Computed values

With SOGGA, we obtain for the (10-11) face of trigonal ZrLi2F6 (12.6 Å film) an ionization energy of 9.65 eV. Calculations on Ba5As2 (C2/c) with SevenNet-l3i5 (machine-learned potential) yield a ΔH_f of -0.85 eV atom⁻¹. With HSE06, we obtain for the (0001) face of Fe3Mn (P63/mmc) (3.9 Å film) (remark: doubtful) a work function of 4.36 eV. With r2SCAN+rVV10, we obtain for ilmenite NiTiO3 (R-3) (remark: not the ground state) a calculated maximum gap around the Fermi energy of 2.136 eV and a calculated energy gap between occupied and unoccupied states of 2.136 eV. With HISS, we obtain for Cd3AlGa2Bi3Te3 (Cm) a ΔE_mix vs. R3m CdAlBiTe and R3m CdGaBiTe of 1.398 meV/atom. With PBEsol, we obtain for MgCaGe (P4/nmm) a volume per atom of 23.2 Å3/atom. Calculations on molybdenum-site tantalum in Al3Mo2V2 (R-3m) (1 in 8) with r²SCAN yield an electronic density of states near the Fermi level (within about 0.4 eV) of 0.602 states/eV per atom. Calculations on the (001) face of CdTlBr3 (Pnma) (7.6 Å film) with HSE06 yield a calculated band gap of 4.27 eV. With PET-OMat-S (machine-learned potential), we obtain for Al7Au2Sr3 (R-3m) a volume per atom of 22.0 Å3/atom. Calculations on the (010) face of Ba2SeTe (Pmmn) (13.5 Å film) with SCAN+rVV10 yield an ionization energy of 4.39 eV. Calculations on Zn3Au2 (Fdd2) with r²SCAN yield an electronic density of states near the Fermi level (within about 0.2 eV) of 0.241 states/eV per atom. Calculations on the (101) face of Al4Pd5Mg (P4/mmm) (8.9 Å film) with PET-MAD-S 1.6 (machine-learned potential) yield a surface energy per unit area of 1.84 J/m². Calculations on a neutral rhenium-site vacancy in ReCoSr2O6 (P21/c) (40-atom cell) with HSE06 (remark: not the ground state) yield a calculated maximum gap around the Fermi energy of 0.942 eV, a calculated energy gap between occupied and unoccupied states of 0.518 eV, a total spin moment per cell of 11 Bohr magnetons and a maximum site-projected spin moment of 2.925 Bohr magnetons. Calculations on the (100) face of Ga2BAs3 (I-4m2) (5.6 Å film) with r2SCAN+D3(BJ) yield a surface energy per unit area of 0.98 J/m². Calculations on the (010) surface of PdNiGe2 (P21/m) (3.5 Å film) with r²SCAN yield a mean nearest-neighbor separation of 2.403 Å, a geometric slab thickness excluding atomic radii of 2.655 Å and a shortest interatomic contact of 2.363 Å. With r²SCAN, we obtain for calcium-site sodium in MnCrCaP2 (I-4m2) (1 in 5) (remark: doubtful: it includes the strain energy of another functional's geometry) a substitution energy of 1.46 eV.